Calculated properties

Task: estimate the r²SCAN result for ruthenium gold cadmium hydride (RuAuCd2H2) (P4/mmm).
Answer: net magnetic moment 0.00 μB/atom

Q: What does r²SCAN give for CuK4O2Br2 (Ibam)?
A: The density is 2.83 g/cm³, the energy above competing phases is 71 meV/atom and the cohesive energy is 3.22 eV/atom.

Q: What does r2SCAN+rVV10 give for ZrAsTe (Immm)?
A: The density is 6.85 g/cm³, the energy above competing phases is -13 meV/atom, the cohesive energy is 4.89 eV/atom and the states at Fermi level is 0.11 per eV per atom.

Task: estimate the HSE result for zinc indium aluminum selenide (ZnInAlSe4) (I-4).
Answer: formation energy -0.86 eV/atom

Task: estimate the r2SCAN+D4 result for lithium aluminum tantalum oxide (Li2AlTaO5) (P4/nmm).
Answer: net magnetic moment 0.00 μB/atom

Task: estimate the r2SCAN+rVV10 result for copper scandium selenide (Cu5ScSe4) (I-4).
Answer: net magnetic moment 0.00 μB/atom

Task: estimate the r2SCAN+rVV10 result for lutetium bismuth selenide (LuBiSe3) (C2/m).
Answer: volume 28.8 Å³/atom

Q: What does r2SCAN+rVV10 give for copper mercury bromide (CuHg2Br5) (Cm)?
A: The net magnetic moment is 0.00 μB/atom.

Q: What does r2SCAN fit to orders, mean field give for CoGeS3 (P42/mcm) (transition: Néel)?
A: The mean-field Néel temperature by the fit to orders is 498 K.

Q: What does r2SCAN+rVV10 give for Bi2ScO4Cl (P4/mmm)?
A: The shear modulus is 47 GPa and the Young's modulus is 120 GPa.

Q: What does r²SCAN give for NbNaTeO6 (R3)?
A: The density is 5.08 g/cm³, the energy above competing phases is 10 meV/atom and the cohesive energy is 4.94 eV/atom.

Q: What does GGA-PBE give for Lu4S3Cl6 (P1)?
A: The volume is 30.2 Å³/atom.

Task: estimate the r²SCAN result for the Ba-Rh-In compound Ba2Rh3In (P63/mmc).
Answer: density 8.76 g/cm³, energy above competing phases 65 meV/atom, cohesive energy 4.08 eV/atom and states at Fermi level 0.53 per eV per atom

Task: estimate the evGW0 result for NbS2Cl2 (C2/m).
Answer: calculated band gap 2.88 eV
Measurements on it find a band gap of 1.89 eV (single crystal, 298 K, indirect, optical absorption).

Q: What does r2SCAN+rVV10 give for thallium cobalt chloride (TlCoCl3) (Pm-3m)?
A: The volume is 22.9 Å³/atom.

Task: estimate the r²SCAN result for strontium calcium nickel oxide (SrCaNi2O6) (P3m1).
Answer: volume 11.7 Å³/atom

Q: What does r²SCAN give for La2Fe2As3 (P2/c)?
A: The largest atomic moment is 3.03 μB, the magnetisation is 0.00 T, the size of the spin polarisation at Fermi level is 0.0 % and the lead of parallel spins over the best other order is -80 meV per magnetic atom.

Task: estimate the HSE result for Te3O8 (C2).
Answer: calculated least direct gap 3.24 eV

Q: What does GGA-PBE give for terbium iridium silicide (TbIrSi3) (I4mm)?
A: The formation energy is -0.79 eV/atom.

Task: estimate the r2SCAN+rVV10 result for barium lanthanum iron oxide (BaLa2Fe2O7) (I4/mmm).
Answer: formation energy -2.90 eV/atom

Q: What does r²SCAN give for the Li-Mn-Ga compound LiMn4Ga8 (I4/mmm)?
A: The formation energy is -0.18 eV/atom.

Q: What does r2SCAN+rVV10 give for cesium arsenide (Cs2As3) (Fmmm)?
A: The calculated band gap is 0.66 eV.

Task: estimate the r²SCAN result for lithium copper mercury bromide (LiCuHgBr4) (I-4).
Answer: calculated band gap 0.94 eV

Q: What does r²SCAN give for NiF4 (Cmce) (remark: the magnetic order is undecided)?
A: The net magnetic moment is 0.00 μB/atom.

Task: estimate the r2SCAN+rVV10 result for Cu2SO4 (Fddd).
Answer: formation energy -1.00 eV/atom
In the lab, Cu2SO4 (Fddd) shows a formation enthalpy of -748 kJ/mol (298.15 K).

Task: estimate the G0W0@r2SCAN result for cesium sodium vanadium telluride (Cs2NaVTe4) (C2).
Answer: calculated excess of the least direct gap over the band gap by G0W0, before the exciton 0.06 eV

Task: estimate the r²SCAN result for Eu2AsH2 (P-3m1) (remark: the magnetic order is undecided).
Answer: net magnetic moment 2.60 μB/atom

Task: estimate the HSE result for LaH2S2I (P21/m).
Answer: calculated least direct gap 3.40 eV

Q: What does r²SCAN give for MnVReO7 (R3)?
A: The density is 3.63 g/cm³, the energy above competing phases is 67 meV/atom and the cohesive energy is 5.58 eV/atom.

Task: estimate the r2SCAN+rVV10 result for ScHfZrCl7 (C2).
Answer: density 3.86 g/cm³, energy above competing phases 22 meV/atom and cohesive energy 4.77 eV/atom

Task: estimate the r2SCAN+rVV10 result for gold scandium fluoride (Au2Sc3F15) (P-1).
Answer: formation energy -3.00 eV/atom

Task: estimate the r2SCAN+rVV10 result for Cs5I4Br (Immm).
Answer: volume 46.6 Å³/atom